First-principles data

Within DD-PBE0 on HSE06 geometries, substitutional iridium on the tin site (IrSn) in rutile SnO2 in P4_2/mnm (charge +1, spin 1, about D2h symmetry, nucleus: Sn with 6 O at 2.06 to 2.12 Å, 3.73 Å from the atom with the most spin, mean of 4 alike) (remark: the isotropic part lacks core polarization) is found to have an a_iso(¹¹⁹Sn) of 14.0 MHz and an A_dip(¹¹⁹Sn) (A∥ = A_iso + 2A_dip) of 0.39 MHz.